Compound; System; Functional; Remark; Result
C at the Σ7 (21-30)[0001] symmetric tilt grain boundary in hcp Ru; one solute atom per 0.61 nm²; r2SCAN meta-GGA; "not checked against measurements; the host has moments that may be an artifact"; ΔE_seg,FS of an interstitial solute from bulk Ru, no solute repositioning after cleavage (negative if bound) -1.30 eV
O at the Ru(0001)/TiN(111) coincidence interface with Ti-terminated TiN; Γ = 1/1.01 atoms/nm², 16:13 interface supercell, twisted by 13.9°, TiN lattice strained 0.3% and 0.3%; r2SCAN meta-GGA; "not checked against measurements; an idealized interface, with no sites tried inside the TiN; the conductor would break within itself first"; free surface segregation energy, bulk Ru interstitial site → TiN fracture surface (negative when surface-bound) -6.81 eV
N at the Ru(0001)/β-Si3N4(0001) coincidence interface; Γ = 1/1.58 atoms/nm², 25:3 interface supercell, twisted by 30°, Si3N4 lattice strained 2.6% and 2.6%; r2SCAN meta-GGA; "not checked against measurements; an idealized interface, with no sites tried inside the Si3N4; may not be fully relaxed"; free-surface segregation energy (interstitial, bulk Ru reference, solute on the Ru fracture face, negative = binding) -3.12 eV